Within PET-MAD-S 1.6 (machine-learned potential), Ag5Pt [#123] is found to have a volume of 17 Å³ per atom.
Ga2In3P4Sb [#160] was studied in DFT (r2SCAN), where its formation energy equals -0.3 eV per atom.